{"formula": "CdCe₂HgO₆", "sg": "R32", "case": "(112̄0)-plane biaxial strain: +1.2%", "xc": "DFT-PBEsol", "mean electron mass [m_e]": 2.55}